Simulation summary

Task: estimate the transition-state theory on RPBE//r²SCAN+rVV10 result for the etch step *NH + HBr(g) → Br (on 1 Si) + *NH-H (HBr splitting its H-Br bond; once the site has reacted with 1 HBr) on adsorbate-free β-Si3N4(10-10) (periodic slab with a lateral area of 1.32 nm²) (remark: not checked against measurements; a barrierless path may exist).
Answer: log10 of the rate of crossing the barrier in s⁻¹ (from the gas at 1 Torr, per free site, 600 °C) 2.0

Task: estimate the transition-state theory on RPBE//r²SCAN+rVV10 result for the etch step (*O)3Si(OH) + HCOOH(g) → (*O)2Si(OCHO)(OH) + *OH (HCOOH breaking the Si-O back bond) on α-cristobalite SiO2(101) with 4.9 single silanols per nm² (1.63 nm² cell) (remark: r2SCAN+rVV10 missed its lab check on barriers).
Answer: log10 of the rate of crossing the barrier in s⁻¹ (from the gas at 1 Torr, per free site, 250 °C) -14.9, log10 of the rate of crossing the barrier in s⁻¹ (from the gas at 1 Torr, per free site, 600 °C) -8.7, log10 of the rate constant of crossing the barrier in s⁻¹ (from the adsorbed state, 25 °C) -19.7, log10 of the rate constant of crossing the barrier in s⁻¹ (from the adsorbed state, 250 °C) -6.1 and log10 of the rate constant of crossing the barrier in s⁻¹ (from the adsorbed state, 600 °C) 1.1

Q: What does transition-state theory on HSE06-D3(BJ)//r²SCAN+rVV10 give for the reaction SiH4(g) → SiH3* + H* (dissociative adsorption; SiH3 goes to the As atom and H to the Ga atom) at two top atoms that surface each other across a trough (bare Ga and bare As) on clean GaAs(110) (1.35 nm² cell) (remark: r2SCAN+rVV10 missed its lab check on barriers)?
A: The log10 of the rate of crossing the barrier in s⁻¹ (from the gas at 1 Torr, per free site, 400 °C) is 1.5, the log10 of the rate of crossing the barrier in s⁻¹ (from the gas at 1 Torr, per free site, 550 °C) is 1.6, the log10 of the rate of crossing the barrier in s⁻¹ (from the gas at 1 Torr, per free site, 700 °C) is 1.7, the log10 of the rate constant of crossing the barrier in s⁻¹ (from the adsorbed state, 400 °C) is 7.6, the log10 of the rate constant of crossing the barrier in s⁻¹ (from the adsorbed state, 550 °C) is 8.2 and the log10 of the rate constant of crossing the barrier in s⁻¹ (from the adsorbed state, 700 °C) is 8.6.

Q: What does transition-state theory on r²SCAN+rVV10 give for the reaction N-H* + Si2Cl6 → N-Si(SiCl3)Cl2* + HCl (first ligand exchange; SiCl3 = trichlorosilyl) on NH2/H-terminated Si(100)-(2×1) (one of each per dimer, all NH2 on the same side of the dimer row) (periodic cell with a 1.18 nm² cross section) (remark: this method missed its lab check on barriers; the products lie above the transition state)?
A: The log10 of the rate of crossing the barrier in s⁻¹ (from the gas at 1 Torr, per free site, 100 °C) is 3.5, the log10 of the rate of crossing the barrier in s⁻¹ (from the gas at 1 Torr, per free site, 200 °C) is 2.3, the log10 of the rate of crossing the barrier in s⁻¹ (from the gas at 1 Torr, per free site, 300 °C) is 1.5, the log10 of the rate of crossing the barrier in s⁻¹ (from the gas at 1 Torr, per free site, 400 °C) is 1.0, the log10 of the rate constant of crossing the barrier in s⁻¹ (from the adsorbed state, 100 °C) is 10.6 and the log10 of the rate constant of crossing the barrier in s⁻¹ (from the adsorbed state, 200 °C) is 11.0.

Q: What does transition-state theory on r²SCAN+rVV10 give for the etch step NF3(g) → F (on 1 Hf) + NF2 (on 1 Hf) (NF3 breaking its N-F bond) on unmodified (-111) face of monoclinic-phase HfO2 (lateral cell area of 1.31 nm²) (remark: not checked against measurements)?
A: The log10 of the rate of crossing the barrier in s⁻¹ (from the gas at 1 Torr, per free site, 25 °C) is 4.5, the log10 of the rate of crossing the barrier in s⁻¹ (from the gas at 1 Torr, per free site, 250 °C) is 3.6, the log10 of the rate of crossing the barrier in s⁻¹ (from the gas at 1 Torr, per free site, 600 °C) is 3.3, the log10 of the rate constant of crossing the barrier in s⁻¹ (from the adsorbed state, 25 °C) is 8.2, the log10 of the rate constant of crossing the barrier in s⁻¹ (from the adsorbed state, 250 °C) is 10.3 and the log10 of the rate constant of crossing the barrier in s⁻¹ (from the adsorbed state, 600 °C) is 11.5.

Q: What does transition-state theory on r²SCAN+rVV10 give for the reaction PH3(g) → PH2* + H* (dissociative adsorption; PH2 goes to the Si atom and H to the Ge atom) at the two atoms of one dimer (bare Si and bare Ge) on clean Si(001)-(2×1) surface (2.36 nm² slab cell) (remark: this method missed its lab check on barriers)?
A: The log10 of the rate of crossing the barrier in s⁻¹ (from the gas at 1 Torr, per free site, 600 °C) is 4.8, the log10 of the rate of crossing the barrier in s⁻¹ (from the gas at 1 Torr, per free site, 800 °C) is 4.4, the log10 of the rate of crossing the barrier in s⁻¹ (from the gas at 1 Torr, per free site, 1000 °C) is 4.1, the log10 of the rate constant of crossing the barrier in s⁻¹ (from the adsorbed state, 400 °C) is 6.6, the log10 of the rate constant of crossing the barrier in s⁻¹ (from the adsorbed state, 600 °C) is 8.0 and the log10 of the rate constant of crossing the barrier in s⁻¹ (from the adsorbed state, 800 °C) is 8.9.

Task: estimate the transition-state theory on RPBE//r²SCAN+rVV10 result for the reaction SiH4(g) → SiH3* + H* (dissociative adsorption; SiH3 goes to the P atom and H to the In atom) at the two atoms of one dimer (bare In and bare P) on InP (001) (clean, 2x4 mixed-dimer reconstruction) (2.77 nm² slab cell) (remark: r2SCAN+rVV10 missed its lab check on barriers).
Answer: log10 of the rate of crossing the barrier in s⁻¹ (from the gas at 1 Torr, per free site, 400 °C) -4.3, log10 of the rate of crossing the barrier in s⁻¹ (from the gas at 1 Torr, per free site, 550 °C) -2.9 and log10 of the rate of crossing the barrier in s⁻¹ (from the gas at 1 Torr, per free site, 700 °C) -1.9

Task: estimate the transition-state theory on rev-vdW-DF2//r²SCAN+rVV10 result for the etch step (*Ge)2(*GeCl)GeCl + MeOH(g) → (*Ge)2(*GeCl)Ge(OCH3) + HCl(g) (MeOH replacing Cl) on chlorine-passivated Ge(100)-2×1 surface with one chlorine atom on each dimer atom (periodic slab with a lateral area of 1.28 nm²) (remark: r2SCAN+rVV10 missed its lab check on barriers; the products lie above the transition state; the saddle may be that of another motion).
Answer: log10 of the rate of crossing the barrier in s⁻¹ (from the gas at 1 Torr, per free site, 25 °C) -3.8, log10 of the rate of crossing the barrier in s⁻¹ (from the gas at 1 Torr, per free site, 250 °C) -1.7, log10 of the rate of crossing the barrier in s⁻¹ (from the gas at 1 Torr, per free site, 600 °C) -0.4, log10 of the rate constant of crossing the barrier in s⁻¹ (from the adsorbed state, 25 °C) 2.1, log10 of the rate constant of crossing the barrier in s⁻¹ (from the adsorbed state, 250 °C) 6.4 and log10 of the rate constant of crossing the barrier in s⁻¹ (from the adsorbed state, 600 °C) 8.7

Q: What does transition-state theory on rev-vdW-DF2//r²SCAN+rVV10 give for the reaction SiH4(g) + H* → SiH3* + H2(g) (exchange with a surface group; the molecule's H atom bonds to the surface group's H atom, and the rest of the molecule stays on the surface) at a surface N atom on H-covered GaN(000-1) (H on three top atoms in four, 1.05 nm² cell) (remark: not checked against measurements)?
A: The log10 of the rate of crossing the barrier in s⁻¹ (from the gas at 1 Torr, per free site, 700 °C) is 0.6, the log10 of the rate of crossing the barrier in s⁻¹ (from the gas at 1 Torr, per free site, 900 °C) is 1.0, the log10 of the rate of crossing the barrier in s⁻¹ (from the gas at 1 Torr, per free site, 1100 °C) is 1.3 and the log10 of the rate constant of crossing the barrier in s⁻¹ (from the adsorbed state, 700 °C) is 9.4.

Task: estimate the transition-state theory on HSE06-D3(BJ)//r²SCAN+rVV10 with a CCSD(T) cluster correction result for the reaction H(g) + CH3* → CH4(g) (abstraction by a radical) at a surface Si atom on otherwise H-covered 4H-SiC(0001) (a neighbouring Si bears H, 0.98 nm² cell) (remark: r2SCAN+rVV10 missed its lab check on barriers).
Answer: log10 of the rate of crossing the barrier in s⁻¹ (from the gas at 1 Torr, per free site, 1100 °C) 1.5, log10 of the rate of crossing the barrier in s⁻¹ (from the gas at 1 Torr, per free site, 1350 °C) 2.2 and log10 of the rate of crossing the barrier in s⁻¹ (from the gas at 1 Torr, per free site, 1600 °C) 2.7